| Compound | Symmetry | Case | Functional | Remark | Result |
|---|---|---|---|---|---|
| YPd2Be3 | P6/mmm | - | PBEsol | - | calculated energy band gap 0.00 eV |
| ZrCu₂Rb₂S₄ | C2/m | - | r2SCAN | - | electron band mass 0.62 m_e |
| GaRhNa₂H₆ | Fm-3m | - | r2SCAN | - | formation energy from the elements -0.23 eV/atom |
| GaY₃C | Pm-3m | - | r2SCAN | - | formation energy from the elements -0.60 eV/atom |
| CeZr2O6 | Immm | - | the Bethe-Salpeter equation (on r2SCAN's bands) | - | BSE binding energy of the lowest singlet exciton 0.553 eV; energy offset ΔE of the lowest optically bright exciton from the lowest singlet state 276 meV; first bright exciton's total oscillator strength 0.31 per nm³; energy of the lowest singlet exciton relative to the lowest triplet 100.1 meV |
| Mo₃BaTe₃ | P6₃/m | compare: mixture | LDA | - | LDA equilibrium volume 24.43 A^3/atom; LDA formation energy -0.632 eV/atom |
| AuAlSiSe4 | I-4 | - | HSE06 | - | calculated energy band gap 2.44 eV |
| ordered Ga₀.₅Al₀.₅Se | R3m | - | HSE06 | - | calculated energy band gap 1.89 eV |
| NaZnP | P213 | - | r2SCAN | - | clamped-ion dielectric permittivity ε(∞) 7.87 |
| LiKSiF₆ | P312 | - | r2SCAN+rVV10 | without LO-TO splitting | highest optical phonon frequency at Γ 753 cm^-1 |
| PtLi₂H₂ | I4/mmm | - | r2SCAN | - | phonon-limited resistivity along the most conductive direction at 300 K 2.67 μΩ·cm; electrical resistivity anisotropy ratio (max/min) 42.35; phonon-limited resistivity at 77 K from the Ziman formula (r2SCAN) 0.71 μΩ·cm; r2SCAN phonon-limited TCR at 300 K 0.45 % per K; r2SCAN Drude scattering time τ at 300 K 49.5 fs; plasma energy ħω_p (r2SCAN) 4.42 eV |
| CrInRb₂Br₆ | P-1 | - | r2SCAN | - | density ρ 4.04 g/cm^3; energy relative to the most stable decomposition products 29 meV per atom; cohesive energy Ec 2.93 eV/atom |
| Zn₄P₂Se | P4₂/nmc | - | HSE06 | - | calculated minimum direct band gap 1.72 eV |
| Cu₅Y₆Ca₃Si₅ | R3m | - | r2SCAN | - | formation energy from the elements -0.56 eV/atom |
| CsZnPSe4 | I222 | - | r2SCAN+rVV10 | - | calculated energy band gap 2.07 eV |
| GeAs2Te4 | R-3m | - | r2SCAN | - | formation energy from the elements 0.02 eV/atom |
| AlMg₄LiP₄ | C2/m | - | LAK | - | formation energy from the elements -0.72 eV/atom |
| CsAg2PS4 | I222 | - | r2SCAN+rVV10 | - | formation energy from the elements -0.58 eV/atom |
| Tl₂CuMg₃Ca₃ | P-62m | - | r2SCAN | - | mean atomic volume 25.8 A^3/atom |
| MgLiH₃ | R3 | - | r2SCAN | - | mean atomic volume 9.6 A^3/atom |
| AlGa₂KF₆ | Fm-3m | - | r2SCAN | - | calculated energy band gap 4.51 eV |
| Nb₂Te₆I | P2₁/c | - | r2SCAN+rVV10 | - | calculated minimum direct band gap 0.66 eV |
| (NO)(BrF4) | I4cm | - | r2SCAN+D4 | - | mean atomic volume 14.6 A^3/atom |
| alpha-Zn2V2O7 | C2/c | - | r2SCAN | - | density ρ 3.95 g/cm^3; energy relative to the most stable decomposition products -20 meV per atom; cohesive energy Ec 5.17 eV/atom |